Calculated properties

Compound & Case & Functional & Remark & Result \\
\hline
hydroxylated monoclinic ZrO2(-111), with 4.5 bridging OH per nm² & F atom (bonded to Si, and to Zr of the surface; one of 2 alike) of intact adsorbed SiF4, coverage 0.75 per nm² & r²SCAN ΔSCF on r²SCAN+rVV10 geometries & not checked against measurements; a bond of the surface opens & F 1s BE shift (reference: F attached to Si in SiF4 vapor) -4.41 eV; F 1s binding-energy shift excluding final-state relaxation, relative to F bound to Si in gaseous SiF4 -2.13 eV; final-state component ΔE_final of the F 1s shift from F bonded to Si in SiF4 gas -2.28 eV \\
clean Cu(111) surface & F atom (bonded to Si; one of 2 alike) of intact adsorbed SiF2, θ = 1.14 nm⁻² & PBEsol ΔSCF on r²SCAN+rVV10 geometries & not checked against measurements & ΔBE(F 1s) vs. F bonded to Si in SiF2(g) (adsorbate-free surface work function Φ added) -2.78 eV \\
clean Ti(0001) surface & F atom (bonded to 3 Ti of the surface; one of 2 alike) of reacted hexafluoroacetylacetone (enol) (split into C5HF4O2 (on Ti), 2 × F (on Ti) and H (on Ti)), θ = 0.84 nm⁻² & PBEsol ΔSCF on r²SCAN+rVV10 geometries & not checked against measurements; other products may be lower & core-level F 1s binding-energy shift (relative to F bonded to C in gaseous Hhfac, a mean over 6 such atoms, after adding the adsorbate-free surface's work function) -4.10 eV \\
pristine (001) facet of m-HfO2 & F atom (bonded to Mo; F-Mo 1.81 Å; one of 2 alike) of intact adsorbed MoF6, θ = 0.95 nm⁻² & HSE06 ΔSCF on r²SCAN+rVV10 geometries & not checked against measurements; the surface is metastable, as it has a lower form; partly dissociated, with a bond stretched by over 18%; at best metastable, as a reacted form is lower; a bond of the surface opens; less sure, as electrons probably drifted into a level that the hole pulls down & F 1s BE shift (reference: F attached to Mo in MoF6 vapor) -1.81 eV \\
(111) face of TiN with NH filling all positions of the missing next nitrogen layer & F atom (in F2HN, which has no bond to the surface; bonded to N; one of 2 alike) of reacted NF3 (split into F2HN (with H from the slab, with no bond to the surface) and F (on Ti)), θ = 1.08 nm⁻² & RPBE ΔSCF on r²SCAN+rVV10 geometries & not checked against measurements; an idealized termination; other products may be lower; a charge-transfer final state, so the main line may lie higher & ΔBE(F 1s) vs. F bonded to N in NF3(g) (adsorbate-free surface work function Φ added) -5.85 eV \\
α-cristobalite SiO2(101) with 4.9 single silanols per nm² & F atom (bonded to Si of the surface) of reacted PF5 (split into F4HOP (with OH from the slab, with no bond to the surface) and F (on Si)), coverage 0.61 per nm² & PBEsol ΔSCF on r²SCAN+rVV10 geometries & not checked against measurements; other products may be lower & core-level F 1s binding-energy shift relative to F bonded to P in gaseous PF5, a mean over 5 such atoms -2.41 eV \\
hydroxylated bixbyite Y2O3(111), with 3.1 bridging OH per nm² & F atom (in C2F3O2; bonded to C, and to Y of the surface) of the adsorbed product of the step OH* + CF3COOH → O2CCF3* + H2O, coverage 0.52 per nm² & r²SCAN ΔSCF on r²SCAN+rVV10 geometries & not checked against measurements; the product may have lower forms & F 1s BE shift (reference: F attached to C in CF3COOH vapor) -1.59 eV; F 1s binding-energy shift excluding final-state relaxation, relative to F bound to C in gaseous CF3COOH -0.08 eV; final-state component ΔE_final of the F 1s shift from F bonded to C in CF3COOH gas -1.51 eV \\
GaN(10-10) (clean surface) & F atom (bonded to Ga of the surface; F-surface Ga 1.74 Å) of reacted NF3 (split into N2 (with N from the slab, on Ga) and 3 × F (on Ga)), θ = 1.01 nm⁻² & r²SCAN ΔSCF on r²SCAN+rVV10 geometries & not checked against measurements; other products may be lower & F 1s BE shift (reference: F attached to N in NF3 vapor) -5.75 eV; F 1s binding-energy shift excluding final-state relaxation, relative to F bound to N in gaseous NF3 -3.89 eV; final-state component ΔE_final of the F 1s shift from F bonded to N in NF3 gas -1.86 eV \\